Crystal	Symmetry	System	Method	Formation energy [eV/atom]	experimental value
Mg₃Mo	P4/nmm, no. 129	-	r²SCAN	0.0	-
Ga₂GeTe₄	Fd-3m, no. 227	-	r²SCAN+rVV10	-0.1	-
Be₄SnS₄	I4₁md, no. 109	-	r²SCAN+rVV10	-0.8	-
Sc8CrCo15	R-3m	no spin	r²SCAN	-0.1	-
Sc5C3As	Cmcm	-	r²SCAN	-0.8	-
BaAgO₂	P4/mmm, no. 123	-	HSE	-1.4	-
BiB₂Se₆	P-1, no. 2	-	r²SCAN+rVV10	-0.1	-
Ag₂ScSbO₅	P3, no. 143	-	r²SCAN+rVV10	-1.8	-
MoCuAsS	R3m, no. 160	-	r²SCAN+rVV10	-0.4	-
Mn₅SiO₁₂	Cmmm, no. 65	-	r²SCAN	-2.1	-
TiSn₂	Fddd, no. 70	-	r²SCAN	-0.2	-
Ca₂CuIn	C2/m, no. 12	-	r²SCAN	-0.3	-
calcium carbide	P4₂/mnm, no. 136	-	r²SCAN	0.0	CaC2 (I4/mmm): formation enthalpy = -62.7 kJ/mol (298 K)
AlV₂O₄	I4₁md, no. 109	-	r²SCANh	-3.0	-
Zn₂GaO₂(AsO₄)	Cmcm, no. 63	-	r²SCAN+rVV10	-1.7	-
Mg₃SbP	P4/nmm, no. 129	-	r²SCAN+rVV10	-0.5	-
Mn2Zn3Sb4	Pm	-	r²SCAN+rVV10	-0.1	-
CuSc2O3(TeO3)	P21/c	-	r²SCAN+rVV10	-2.4	-
Al₂TiO₄	Fd-3m, no. 227	-	r²SCAN+U	-3.0	-
ZnTe₂O₃F₄	Pmn2₁, no. 31	-	HSE06+D3	-1.7	-
Sm2MoMn2FeGe4	P-4m2	-	r²SCAN	-0.5	-
Cu₂Mn₃Te₄	I-42m, no. 121	-	r²SCANh	-0.5	-
Sr₅As₂S₂	C2/m, no. 12	-	r²SCAN	-1.7	-
Y₉Sb₇O₂₄	R3m, no. 160	-	r²SCANh	-2.8	-
CoRuAs₄	P2/m, no. 10	-	r²SCAN	-0.3	-
Ca₃Mn₂Ni₄As₆	I4/mmm, no. 139	-	r²SCAN	-0.7	-
CoNi₂	Pnma, no. 62	-	r²SCAN	0.0	-
Zr₂TiMo₄CrN₃	P4/mmm, no. 123	-	GGA-PBEsol	-1.0	-
Li4TaV2Mo5N12	P321	-	GGA-PBEsol	-0.9	-
Sc3Si4Bi3	C2/m	-	r²SCAN+rVV10	-0.5	-
La₂CuAlO₆	P2₁/c, no. 14	-	r²SCAN+U	-2.9	-
NbFe₂Rh₃	P-62m, no. 189	-	r²SCAN	-0.2	-